DFT results

compound	space group	method	remark	formation energy referenced to the Cm phases of Cu2ZnIn2Se5 and Cu2ZnIn2S5 [meV/atom]
Cu2ZnIn2Se2S3	Cm	r2SCAN0	doubtful: it includes the strain energy of another functional's geometry	7.407